Simulation summary

Task: estimate the r²SCAN result for Ca<sub>2</sub>Au<sub>3</sub> (Immm).
Answer: colour parameter L* 80, CIELAB a* (+ red, − green) 2, CIELAB b* (+ yellow, − blue) 10 and C* (CIELAB color) 11

Q: What does r²SCAN give for Sr<sub>4</sub>Ta<sub>3</sub>O<sub>10</sub> (I4/mmm)?
A: The per-atom electron population of the occupied Ta(5d) states is 2.9, the DOS-weighted average of E − E<sub>F</sub> over occupied Ta 5d states is -6.09 eV, the per-atom electron population of the occupied O(2p) states is 5.1 and the DOS-weighted average of E − E<sub>F</sub> over occupied O 2p states is -6.75 eV.